DFT results

| Crystal | Space group | System | Method | Remark | Result |
|---|---|---|---|---|---|
| purple gold (AuAl2) | - | Na at the Al position, 12.5% Na | GGA-PBEsol | - | average DOS within approximately ±0.4 eV of the Fermi level 0.335 states/eV per atom |
| Pb3Cd4S5Se2 | P1 | Sn at the Pb position (site 3 of 3), 1 in 6 | PET-MAD-S 1.6 (machine-learned potential) | - | ΔE_sub 0.56 eV |
| ZnVO3 | Cmcm | Cl at the O position (4-fold site), 1 in 18 | HSE06 hybrid DFT | doubtful | calculated widest DOS gap near the Fermi level EF 1.554 eV |
| MnFe3 | P63/mmc | (0001) surface, 3.9 Å film | PBEsol+DMFT | - | calculated energy gap 0.00 eV |
| TiPd14Sn | P4/mmm | neutral vacancy on the Pd sublattice (site 1 of 5), 32-atom cell | r2SCAN meta-GGA | - | mean radial displacement of the defect's first coordination shell (positive outward) -0.030 Å; largest host-atom relaxation distance 0.036 Å |
| TiSi2C3 | P3m1 | neutral Si on the C site (next to 1 Si and 3 Ti), 54-atom cell | r2SCAN meta-GGA | - | mean radial displacement of the defect's first coordination shell (positive outward) 0.328 Å; largest host-atom relaxation distance 0.355 Å |
| Sr2MgV2O8 | R-3m | - | r2SCAN meta-GGA | - | ΔEf -2.91 eV atom⁻¹ |
| RuBiSb | P2_1/c | (010)-oriented surface, 10.2 Å film | r2SCAN meta-GGA | - | mean nearest-neighbour (NN) spacing 2.623 Å; separation of the film's two opposite outermost atomic planes 8.996 Å; shortest interatomic contact 2.504 Å |